DFT results

## AuSbI4 in No. 12
r2SCAN meta-GGA results
ρ_calc: 5.49 g/cm3
energy above the convex hull of competing phases: 33 meV/atom
cohesive energy: 2.09 eV atom⁻¹

## BaGaPbH in No. 156
r2SCAN+rVV10 results
ρ_calc: 7.00 g/cm3
energy above the convex hull of competing phases: 24 meV/atom
cohesive energy: 3.25 eV atom⁻¹
electronic DOS g(EF): 0.00 per eV per atom

## KSm2Sb3Se8 in No. 62
r2SCAN+rVV10 results
ρ_calc: 5.85 g/cm3
energy above the convex hull of competing phases: -10 meV/atom

## zinc nitride fluoride in No. 26
r2SCAN+rVV10 results
ρ_calc: 5.23 g/cm3
energy above the convex hull of competing phases: 6 meV/atom
cohesive energy: 3.28 eV atom⁻¹

## LaZn4Ga in No. 65
r2SCAN meta-GGA results
ρ_calc: 7.19 g/cm3
energy above the convex hull of competing phases: 62 meV/atom
cohesive energy: 2.49 eV atom⁻¹
electronic DOS g(EF): 0.28 per eV per atom

## YIr2Al in No. 166
DFT (PBEsol) results
ρ_calc: 12.20 g/cm3
electronic DOS g(EF): 0.48 per eV per atom

## Rh4Zn2TlSn in P4/mmm
r2SCAN meta-GGA results
ρ_calc: 11.83 g/cm3
cohesive energy: 4.13 eV atom⁻¹
electronic DOS g(EF): 0.167 per eV per atom

## orthorhombic palladium diselenide in No. 61
r2SCAN+rVV10 results
ρ_calc: 6.69 g/cm3
energy above the convex hull of competing phases: 9 meV/atom
cohesive energy: 3.60 eV atom⁻¹
electronic DOS g(EF): 0.04 per eV per atom
observed: density 6.77 g/cm³ (distorted pyrite-type orthorhombic)

## Ca2Br3F in No. 62
vdW-DF3-opt2 results
ρ_calc: 3.62 g/cm3

## CsKCO3 in No. 194
r2SCAN meta-GGA results
ρ_calc: 3.64 g/cm3
energy above the convex hull of competing phases: -2 meV/atom
cohesive energy: 4.84 eV atom⁻¹

## L12 TaRh3 in No. 221
r2SCAN meta-GGA results
ρ_calc: 14.10 g/cm3
energy above the convex hull of competing phases: -104 meV/atom
cohesive energy: 6.72 eV atom⁻¹
electronic DOS g(EF): 0.47 per eV per atom

## ScRhGe2 in No. 55
r2SCAN meta-GGA results
ρ_calc: 7.42 g/cm3
energy above the convex hull of competing phases: -2 meV/atom
cohesive energy: 5.10 eV atom⁻¹
electronic DOS g(EF): 0.34 per eV per atom

## K2MgH4 in No. 139
r2SCAN meta-GGA results
ρ_calc: 1.62 g/cm3
energy above the convex hull of competing phases: -6 meV/atom

## Ba3O2Te in No. 71
r2SCAN meta-GGA results
ρ_calc: 5.49 g/cm3
energy above the convex hull of competing phases: 17 meV/atom
cohesive energy: 4.89 eV atom⁻¹

## SrY3Pt2As4 in No. 160
r2SCAN meta-GGA results
ρ_calc: 7.43 g/cm3
energy above the convex hull of competing phases: 33 meV/atom
cohesive energy: 5.16 eV atom⁻¹
electronic DOS g(EF): 0.14 per eV per atom

## Y5Ru2 in C2/c
r2SCAN+rVV10 results
ρ_calc: 5.97 g/cm3
energy above the convex hull of competing phases: -7 meV/atom
cohesive energy: 5.32 eV atom⁻¹
electronic DOS g(EF): 0.76 per eV per atom